DFT results

orthorhombic Pd3As2P4(100) [No. 61] was studied in RPBE, where its adsorption energy of atomic hydrogen at the GGA-RPBE level equals -0.35 eV.

Within RPBE, the (010) surface of monoclinic Rh2SnAs (rhodium tin arsenide) [No. 14] (slab: large) is found to have an adsorption energy of atomic hydrogen at the GGA-RPBE level of -0.18 eV.

The (11-20) surface of Co4Ga3Ge [R-3m] (slab: large) was studied in RPBE, where its adsorption energy of atomic hydrogen at the GGA-RPBE level equals -0.13 eV, its adsorption energy of atomic chlorine at the GGA-RPBE level equals -0.40 eV and its RPBE adsorption energy of H relative to that of Cl equals 0.27 eV.

Within RPBE, the (001) surface of PdCuAu3 [C2/m] (slab: large) is found to have an adsorption energy of atomic hydrogen at the GGA-RPBE level of 0.15 eV, an adsorption energy of atomic oxygen at the GGA-RPBE level of 2.06 eV and a RPBE adsorption energy of H relative to that of O of -1.91 eV.

The (001) surface of NaLi5Ni6Sn6 [P21/m] was studied in RPBE, where its adsorption energy of atomic hydrogen at the GGA-RPBE level equals -0.24 eV.

Within RPBE, the (11-20) surface of NdMo6S8 [R-3] is found to have an adsorption energy of atomic hydrogen at the GGA-RPBE level of 0.19 eV.

The (001) surface of RhIrIn6 [Cmmm] was studied in RPBE, where its adsorption energy of atomic hydrogen at the GGA-RPBE level equals -0.12 eV, its adsorption energy of atomic sulfur at the GGA-RPBE level equals -0.93 eV and its RPBE adsorption energy of H relative to that of S equals 0.80 eV.

tetragonal NiCuH (nickel copper hydride) [No. 123] was studied in RPBE, where its adsorption energy of atomic hydrogen at the GGA-RPBE level equals -0.10 eV.

Within RPBE, trigonal La3GeTe2(01-14) [No. 164] is found to have an adsorption energy of atomic hydrogen at the GGA-RPBE level of -0.03 eV.

Within RPBE, the (0001) surface of hexagonal Pd4VMo7N6 (palladium vanadium molybdenum nitride) [No. 187] (slab: large) is found to have an adsorption energy of atomic hydrogen at the GGA-RPBE level of -0.14 eV, an adsorption energy of atomic sulfur at the GGA-RPBE level of -0.83 eV and a RPBE adsorption energy of H relative to that of S of 0.70 eV.

Within RPBE, trigonal intermetallic Sr3Ni4(0001) [No. 157] is found to have an adsorption energy of atomic hydrogen at the GGA-RPBE level of -0.65 eV, a ΔE_CO* (RPBE) of -0.54 eV and a ΔE(*H) − ΔE(*CO) (GGA-RPBE) of -0.10 eV.

Within RPBE, alpha-AlF3(10-10) (remark: relaxed again to an a axis 6% longer than its try's) is found to have an adsorption energy of atomic hydrogen at the GGA-RPBE level of 2.28 eV.